* Co [Fm-3m], fluorine at an interstitial site, ferromagnetic host, exposed to HF and H2 at 1 bar each, provided no compound precipitates: PBEsol on rescaled RPBE geometries (remark: not checked against measurements) base-10 logarithm of the solid solubility of fluorine at 100 °C in atoms per matrix atom -62.0, base-10 logarithm of the solid solubility of fluorine at 400 °C in atoms per matrix atom -36.3, base-10 logarithm of the solid solubility of fluorine at 800 °C in atoms per matrix atom -24.3
* PtAl2 [Fm-3m], fluorine at an interstitial site, HF and H2 partial pressures of 1 bar each, compound formation neglected: RPBE on rescaled r²SCAN geometries (remark: not checked against measurements; a lower, broken-up form of the interstitial isn't counted) base-10 logarithm of the solid solubility of fluorine at 100 °C in atoms per matrix atom -21.5, base-10 logarithm of the solid solubility of fluorine at 400 °C in atoms per matrix atom -13.5, base-10 logarithm of the solid solubility of fluorine at 800 °C in atoms per matrix atom -9.7